Computed values

* rhombohedral aluminium carbide: hybrid DFT (HSE06) formation enthalpy -0.2 eV/atom; vs experiment: formation enthalpy = -209 kJ/mol (298 K)
* BaSrHgSn [#216]: DFT (r2SCAN) formation enthalpy -0.7 eV/atom
* FeVO3 [R-3]: r²SCAN+rVV10 formation enthalpy -2.2 eV/atom
* Na4SiS4 [P42/nmc]: DFT-PBE formation enthalpy -1.1 eV/atom
* Rb2LuYO4 [#10]: DFT (r2SCAN) formation enthalpy -2.9 eV/atom
* Cs2La2Ti3O10 [#139]: DFT (r2SCAN) formation enthalpy -3.3 eV/atom
* ScIrTe [F-43m]: r²SCAN+rVV10 formation enthalpy -1.0 eV/atom
* TaNi4Be2 [#136]: DFT (r2SCAN) formation enthalpy -0.2 eV/atom
* EuB8O7N4 [#1]: DFT (r2SCAN) formation enthalpy -2.2 eV/atom
* NaCuO [#139]: DFT (r2SCAN) formation enthalpy -1.1 eV/atom
* Mn3CAs [#140]: DFT (r2SCAN) formation enthalpy -0.2 eV/atom
* Rb3Ag3Sb2 [#166]: r²SCAN+rVV10 formation enthalpy -0.4 eV/atom
* Mn2Ni2SbAs [#115]: DFT (r2SCAN) formation enthalpy -0.4 eV/atom
* Li2OsSi3 [#194]: DFT (r2SCAN) formation enthalpy -0.3 eV/atom
* SmTbMn2O6 [#31]: r²SCAN+U+rVV10 formation enthalpy -3.0 eV/atom
* MnCrO3 [#2]: r²SCAN+rVV10 formation enthalpy -2.3 eV/atom
* Cs2MgI3Br [#71]: DFT (r2SCAN) formation enthalpy -1.6 eV/atom
* BaPo [Fm-3m]: HSEsol formation enthalpy -1.8 eV/atom
* SiP2 [P2]: r²SCAN+rVV10 formation enthalpy 0.0 eV/atom
* LuNiBC [P4/nmm]: DFT (r2SCAN) formation enthalpy -0.6 eV/atom
* Tl2NiF4 [#139]: r²SCAN+rVV10 formation enthalpy -2.1 eV/atom
* PBrCl3 [#4]: r²SCAN+D4 formation enthalpy -0.7 eV/atom
* Lu3SeSF5 [#160]: r²SCAN+rVV10 formation enthalpy -3.6 eV/atom
* ordered Mg0.25Hg0.75Se [#160]: r²SCAN+rVV10 formation enthalpy -0.5 eV/atom